DFT results

one Na atom on free-standing monolayer 1H-MoS2 with one S vacancy in the upper face, at 6% biaxial tension, where it lands from above, in a periodic sheet of 80 atoms | HSE06+rVV10 on r2SCAN+rVV10 geometries | HOMO energy relative to the vacuum level on the atom's side -5.67 eV | E_LUMO vs. vacuum level on the side with the atom -4.82 eV
one Pb atom on free-standing monolayer GaS with one S vacancy in the upper face, where it lands from above, in a periodic sheet of 63 atoms | HSE06+rVV10 on r2SCAN+rVV10 geometries | HOMO energy relative to the vacuum level on the atom's side -5.63 eV | E_LUMO vs. vacuum level on the side with the atom -4.42 eV
one Pt atom on free-standing monolayer 1H-MoS2 with two S vacancies, one in each face and as close as they can be, at 2% biaxial tension, where it lands, in a periodic sheet of 79 atoms | r2SCAN+rVV10 | HOMO energy relative to the vacuum level on the atom's side -5.83 eV | E_LUMO vs. vacuum level on the side with the atom -4.84 eV
Re adatom on a free-standing 1H-WS2 monolayer with two neighbouring V_S2 column vacancies, top and bottom S missing in each, where it lands, in a periodic sheet of 77 atoms | HSE06+rVV10 on r2SCAN+rVV10 geometries | HOMO energy relative to the vacuum level on the atom's side -5.49 eV | E_LUMO vs. vacuum level on the side with the atom -4.46 eV